1. Ti substituting for Si at the metastable form of the coincidence interface of C54 TiSi2(001) with N-terminated wurtzite AlN(000-1), most stable site, one antisite atom per 0.79 nm², matched at 4:9 surface cells, rotated by 0.1°, AlN strained by 2.5% and 1.9%, with a the shortest axis and c the longest: r²SCAN (remark: an idealized interface, with no sites tried inside the AlN; the clean interface may be only metastable) shortest Ti-N bond length at the antisite atom 2.03 angstrom, shortest Ti-Si bond length at the antisite atom 2.47 angstrom, d_min(Ti-Ti) from the antisite atom 2.72 angstrom, Ti antisite Bader charge 1.19 e, Hirshfeld spin moment of the Ti antisite atom 0.48 μ_B, atomic volume of the Ti antisite from Voronoi tessellation 16.6 Å^3
2. Ti (space group P6₃/mmc, #194), Ag hopping between interstitial positions: optB86b-vdW on r2SCAN geometries (remark: the same calculation in r2SCAN missed its lab check) highest saddle-point energy relative to the substitutional solute 3.03 eV
3. bare Mo(110) surface, C atom (bonded to 3 H and Si; one of 4 alike) of intact adsorbed SiMe3(NHSiMe3), adsorbate coverage of 0.89 per nm²: r2SCAN ΔSCF on r2SCAN+rVV10 geometries (remark: its lab check passed, but had no case like this; the hole is probably overscreened in this small cell; a charge-transfer final state, so the main line may lie higher) Fermi-referenced C 1s XPS binding energy calibrated to a single measured peak 285.08 eV
4. Al2Cl6 adsorbed on α-cristobalite SiO2(101) with 4.9 single silanols per nm², coverage 0.61 per nm², reacted: split into 2 × AlCl3 (on O), 2 Al-Cl bonds opened: rev-vdW-DF2//r2SCAN+rVV10 (remark: the same calculation in r2SCAN+rVV10 missed its lab check; other products may be lower) adsorption energy of the reacted state relative to the gas-phase molecule (negative if exothermic) -1.67 eV
5. gas-phase dissociation SnH3(vinyl) → SnH3 + C2H3: ωB97M-V//ωB97X-D3(BJ) (remark: not checked against measurements) D_0 3.22 eV
6. amorphous Si4O5N2, reaction Si-O + H2O → Si-OH + H-O of one molecule with one Si-O bond, at one 1.64 Å bond picked for a low transition state, with the attacked Si bonded to 3 O and 1 N, and the leaving O to 2 Si at an angle of 94° to the bond: r2SCAN on r2SCAN+rVV10 geometries (remark: the same calculation in r2SCAN+rVV10 missed its lab check on reaction energies; a learned potential made the glass) E(product) − E(empty glass) − E(free molecule) -0.63 eV
7. amorphous TiO2 with 4.1 OH per nm², reaction Ru(acac)3 → Ru(acac)2* + acac* (Ru(acac)3 = tris(acetylacetonato)ruthenium), 1.46 nm² cell, gas at 10 Pa: transition-state theory on r2SCAN+rVV10 (remark: this method missed its lab check on sticking probabilities; a lower, reacted state exists; one patch of a glass that a learned potential made; with estimated vibrations) base-10 logarithm of the Arrhenius A factor for reaction from the adsorbed precursor state in s⁻¹ at 250 °C 12.3, log10 of the forward rate constant from the adsorbed state (s⁻¹) at 250 °C -1.5
8. amorphous In-Ga-Zn oxide (In:Ga:Zn = 1:1:2), O atom (bonded to 1 In, 1 Ga and 2 Zn; 3.51 Å from the defect) at interstitial H (charge +1; as a hydroxyl; nearest metals Zn at 2.4 Å, Zn at 2.6 Å, Zn at 2.9 Å, In at 2.9 Å and In at 3.4 Å): r²SCAN (remark: not checked against measurements; a learned potential made the glass; without the cell's charged background, about 0.2 eV higher per unit of positive charge; with the core hole its sign may differ) initial-state ΔBE(O 1s) vs. the O mean in the defect-free film 0.60 eV, O 1s binding energy shift in the initial-state approximation, relative to the same atom without the defect 0.47 eV